A neutral Ag vacancy in Pd5AuAg2 [Pbam] (32-atom cell, from the pure elements) was studied in r2SCAN meta-GGA, where its formation energy equals 1.52 eV.
Within HSE06 hybrid DFT, the (010) surface of Cd3Zn2S3Te2 [Cm] (6.3 Å film) is found to have a surface formation energy of 0.32 J/m^2.
Within r2SCAN meta-GGA, a substitutional tungsten impurity at the scandium site (site 2 of 2) in Sc₄ZnC₂Bi [P6̄m2] (1 out of 16) is found to have a substitution energy of 0.57 eV.
Hf5TaRu6 [Immm] was studied in HSE12s, where its electronic density of states near the Fermi level (within about 0.4 eV) equals 0.265 states/eV per atom.
MoRh2Co [I4/mmm] was studied in r²SCAN+rVV10 (remark: doubtful: it includes the strain energy of another functional's geometry), where its formation energy equals -0.13 eV atom⁻¹.
The (100) surface of SrPdCuAsSb [P4/nmm] (6.8 Å film) was studied in vdW-DF3-opt1, where its work function equals 4.10 eV.
Within MACE-MPA-0 (machine-learned potential), a substitutional cadmium impurity at the gallium site in GaTa₅Si₂ [Fmmm] (1 out of 4) is found to have a substitution energy of 2.20 eV.
A neutral N interstitial in RhPd4 [R-3m] (35-atom cell) was studied in optB88-vdW, where its electronic density of states near the Fermi level (within about 0.4 eV) equals 1.601 states/eV per atom.
Within r2SCAN meta-GGA, the Ag₃Pd₅ (110) surface [Fmmm] (film thickness 6.8 Å) (remark: doubtful) is found to have an electronic density of states near the Fermi level (within about 0.2 eV) of 0.796 states/eV per atom.
Within r2SCAN meta-GGA, the AuMgSr (001) surface [Pnma] (film thickness 17.8 Å) is found to have an electronic density of states near the Fermi level (within about 0.2 eV) of 0.546 states/eV per atom.
A neutral H interstitial in Sr3Si5 [P31m] (24-atom cell) was studied in r2SCAN meta-GGA, where its electronic density of states near the Fermi level (within about 0.4 eV) equals 0.284 states/eV per atom.
ZrNbSn2Se8 [Pm] was studied in HSE06+D3(BJ), where its electronic density of states near the Fermi level (within about 0.4 eV) equals 0.166 states/eV per atom.